First-principles data

Crystal, Symmetry, System, Theory, Remark, Highest Γ-point phonon frequency [1/cm]
InAsS, "P2₁/m, monoclinic", "uniaxial ε_[100] = +2.4%, ε_⊥ = 0", BEEF-vdW, without LO-TO splitting, 275
ordered Hf₀.₅Ti₀.₅PdW, "Imm2, orthorhombic", -, HSE, without LO-TO splitting, 296
CsCl-type TiAl, -, -, AM05, without LO-TO splitting, 328
ScPt₇, "Fm-3m, cubic", -, GGA-PBEsol, without LO-TO splitting, 227